{"compound": "InCl3 adsorbed on Si(100)-(2×1), with one Cl on each dimer atom", "system": "coverage 0.85 per nm², intact", "method": "r2SCAN+rVV10", "d_min(In_ads-Cl_surf) [Å]": 2.84, "largest Δr(In–Cl) upon adsorption [Å]": 0.019}